DFT results

When Cd_Ga (site 2 of 4) in Ga₈Sr₃ [No. 12] (1/24 substitution) is calculated with DFT-HSE06, the electronic density of states near the Fermi level (within about 0.4 eV) is 0.315 states/eV per atom.